First-principles data

r2SCAN+rVV10 run on InGeBr3 in Cmcm, #63 finished: electron effective mass along a = 0.23 mₑ, electron effective mass along the b axis = 0.50 mₑ, electron effective mass m_e* along the c direction = 0.66 mₑ
r2SCAN+rVV10 run on Fr3Cu3Sb2 in R-3m, #166 finished: electron eff. mass (ab plane) = 0.40 mₑ, electron effective mass m_e* along the c direction = 0.31 mₑ
r²SCAN run on LuBiO3 in C2/c, #15 finished: electron effective mass along a direction 8° from [10−1] = 0.45 mₑ, electron effective mass along the b axis = 0.71 mₑ, electron effective mass along a direction 7° from [101] = 0.93 mₑ
r²SCAN run on LiTaAs2O6 in C2 finished: conduction-band effective mass at 3° from the a axis = 1.4 mₑ, electron effective mass along the b axis = 3.1 mₑ, conduction-band effective mass at 3° from the normal to the (001) plane = 13 mₑ
r²SCAN run on ZnS in P3m1 finished: electron eff. mass (ab plane) = 0.21 mₑ, electron effective mass m_e* along the c direction = 0.26 mₑ; vs experiment: ZnS (wurtzite, P63mc): electron mass = 0.28 m_e (in the basal plane), electron mass = 0.28 m_e (along c)
r2SCAN+rVV10 run on K2SrPaSe4 in P2/m, #10 finished: electron effective mass along the b axis = 2.6 mₑ, electron effective mass along a direction 17° from [101] = 14 mₑ, electron effective mass along a direction 14° from [10−1] = 44 mₑ
r2SCAN+rVV10 run on Tl3Pb2NbS6 in C2/m finished: electron effective mass along a direction 15° from [101] = 1.3 mₑ, electron effective mass along the b axis = 1.7 mₑ, electron effective mass along a direction 12° from [10−1] = 1.8 mₑ
r2SCAN+rVV10 run on K3GaBi2 in Ibam finished: electron effective mass m_e* along the c direction = 0.088 mₑ, electron effective mass along a = 0.094 mₑ, electron effective mass along the b axis = 0.11 mₑ
r2SCAN+rVV10 run on NdTmH2Br4 in P-6m2, #187 finished: electron eff. mass (ab plane) = 2.4 mₑ, electron effective mass m_e* along the c direction = 3.6 mₑ
r2SCAN+rVV10 run on C16H13FO2S in P-1, #2 finished: conduction-band effective mass at 8° from the a axis = 5.8 mₑ, electron effective mass along a direction 11° from [1−1−1] = 36 mₑ, conduction-band effective mass 22° off the ac-plane normal = 40 mₑ
r²SCAN run on SrErIO6 in P-31c, #163 finished: electron eff. mass (ab plane) = 0.63 mₑ, electron effective mass m_e* along the c direction = 0.92 mₑ
r2SCAN+rVV10 run on CrSeCl in P3m1, #156 finished: electron eff. mass (ab plane) = 1.1 mₑ, electron effective mass m_e* along the c direction = 1.5 mₑ
r2SCAN+rVV10 run on TlBaSCl in R3m finished: electron eff. mass (ab plane) = 0.43 mₑ, electron effective mass m_e* along the c direction = 0.45 mₑ
r²SCAN run on La3YCu2O8 in P4mm, #99 finished: electron eff. mass (ab plane) = 0.52 mₑ
r2SCAN+rVV10 run on C16H13NO3S in P-1, #2 finished: electron effective mass at 18° from the c axis = 6.8 mₑ, electron effective mass along a direction 21° from [1−11] = 25 mₑ, electron effective mass along a direction 17° from [11−1] = 39 mₑ
r²SCAN run on NaPuAs2O7 in P1, #1 finished: electron effective mass at 6° from the b axis = 18 mₑ, electron effective mass along a direction 11° from [101] = 35 mₑ